According to r2SCAN on HSE06 geometries, a selenium dopant on an oxygen site in bixbyite diindium trioxide (Ia-3, cubic) (charge +1, spin 1/2, about C1 symmetry, nucleus: In with 6 O at 2.16 to 2.22 Å, 3.44 Å from the atom with the most spin) (remark: this charge is never the stable one; the isotropic part lacks core polarization) has an isotropic part of the ¹¹⁵In hyperfine interaction of -56.1 MHz and a ¹¹⁵In dipolar hyperfine coupling T (A∥ = A_iso + 2T) of -1.31 MHz.